{"compound": "PdAgO2", "space_group": "C2/m", "system": "neutral vacant palladium site (4-fold site), relative to the pure elements, supercell of 24 atoms", "method": "r2SCAN meta-GGA", "defect formation energy [eV]": 2.4}